Compound  System  Method  Remark  Result
a-HfO2 with a surface OH coverage of 6.7 per nm²  reaction Si3H8 → SiH(SiH3)2* + H*, 1.19 nm² cell, gas at 10 Pa  transition-state theory on optB88-vdW//r²SCAN+rVV10  r2SCAN+rVV10 missed its lab check on sticking probabilities; one patch of a glass that a learned potential made; with estimated vibrations  log10 of the rate constant of the reaction from the adsorbed state in s⁻¹ (250 °C) 0.4
a-SiO2 with a surface OH coverage of 4.1 per nm²  reaction O-[C3H9Si]* + Cu(dmap)2 → O-Cu(dmap)* + [C3H9Si]dmap (Cu(dmap)2 = bis(1-dimethylamino-2-propoxo)copper) at a full inhibitor layer of (dimethylamino)trimethylsilane (bound by SiMe3(NMe2) + H* → SiC3H9* + C2H7N; 2.8 per nm²), 1.45 nm² cell  r²SCAN+rVV10  not checked against measurements; one patch of a glass that a learned potential made; the slab has a lower form  reaction energy (from the separated reactants to the adsorbed products) 0.16 eV; reaction energy (from the separated reactants to the separated products) 0.14 eV
clean (100) surface of TiN  reaction MoCl5 → MoCl4* + Cl* at a full inhibitor layer of methanesulfonic acid (bound by MeSO3H → CH3SO3* + ½ H2; 5.6 per nm²), less one molecule per cell,, 1.78 nm² cell, gas at 10 Pa  transition-state theory on rev-vdW-DF2//r²SCAN+rVV10  not checked against measurements; each molecule is taken to wait as the bound ion; from a constrained structure, not a true saddle; the adsorbed precursor is ionized, so this holds only at about one per cell; the product can fall back, so it assumes a further step that takes 1 s; with estimated vibrations  log10 of the net rate per site in s⁻¹, ignoring competing reactions (250 °C) -3.9; log10 of the net rate per site in s⁻¹, ignoring competing reactions (400 °C) -6.3; log10 of the net rate per site in s⁻¹, ignoring competing reactions (550 °C) -7.9
clean Ru(0001) surface  reaction TiBr4 → TiBr4* (between the inhibitors) at a full inhibitor layer of (dimethylamino)trimethylsilane (bound by SiMe3(NMe2) → SiC5H14N* + ½ H2; 1.9 per nm²), 1.57 nm² cell  r²SCAN+rVV10  not checked against measurements; other bonds change too; the inhibitors move aside, over an unknown barrier  reaction energy (from the separated reactants to the adsorbed products) -2.70 eV
clean W(110) surface  H2O adsorbed on a full inhibitor layer of 1,3-dimethylimidazol-2-ylidene (bound by IMe → C5H7N2* + ½ H2; 3.4 per nm²), 1.48 nm² cell, gas at 10 Pa  transition-state theory on rev-vdW-DF2//r²SCAN+rVV10  r2SCAN+rVV10 missed its lab check on layers' densities and losses  log10 of the equilibrium fractional coverage by the intact molecule, ignoring reactions (250 °C) -8.2
a-Al2O3 with a surface OH coverage of 7.2 per nm²  reaction [C2H3O2]* + MoF6 → F* + [C2H3O2]MoF5* at a full inhibitor layer of acetic acid (bound by AcOH + OH* → C2H3O2* + H2O; 5.4 per nm²), 1.11 nm² cell, gas at 10 Pa  transition-state theory on r²SCAN+rVV10  not checked against measurements; from a constrained structure, not a true saddle; one patch of a glass that a learned potential made; other bonds change too; the constraint may raise the top; the product can fall back, so it assumes a further step that takes 1 s; the reference layer relaxed to a lower form; the slab has a lower form; with estimated vibrations  log10 of the net rate per site in s⁻¹, ignoring competing reactions (250 °C) -25.5; log10 of the net rate per site in s⁻¹, ignoring competing reactions (400 °C) -23.0; log10 of the net rate per site in s⁻¹, ignoring competing reactions (550 °C) -21.3
amorphous Si3N4 with 4.3 F and 4.3 NH per nm²  tetrakis(tert-butoxo)hafnium adsorbed, 1.16 nm² cell  transition-state theory on ωB97M-V//r²SCAN+rVV10  not checked against measurements; crowded by its periodic images; one patch of a glass that a learned potential made; the slab has a lower form  Arrhenius activation energy of molecular desorption (250 °C) 1.30 eV; log10 of the rate constant of molecular desorption in s⁻¹ (150 °C) 5.1; log10 of the rate constant of molecular desorption in s⁻¹ (250 °C) 8.1; log10 of the rate constant of molecular desorption in s⁻¹ (350 °C) 10.1; log10 of the rate constant of molecular desorption in s⁻¹ (450 °C) 11.5
clean Cu(111) surface  Si(NCO)4 adsorbed, 0.88 nm² cell  transition-state theory on optB88-vdW//r²SCAN+rVV10  not checked against measurements  Arrhenius activation energy of molecular desorption (250 °C) 0.64 eV; log10 of the rate constant of molecular desorption in s⁻¹ (150 °C) 9.7; log10 of the rate constant of molecular desorption in s⁻¹ (250 °C) 11.2; log10 of the rate constant of molecular desorption in s⁻¹ (350 °C) 12.2; log10 of the rate constant of molecular desorption in s⁻¹ (450 °C) 12.9
Mo(110), with half a layer of O in threefold hollows (2×1)  bis(ethylcyclopentadienyl)ruthenium adsorbed on a full inhibitor layer of aniline (bound by aniline → C6H6N* + ½ H2; 3.9 per nm²), less one molecule per cell,, 1.82 nm² cell, gas at 10 Pa  transition-state theory on rev-vdW-DF2//r²SCAN+rVV10  not checked against measurements; with estimated vibrations  log10 of the equilibrium fractional coverage by the intact molecule, ignoring reactions (250 °C) -9.3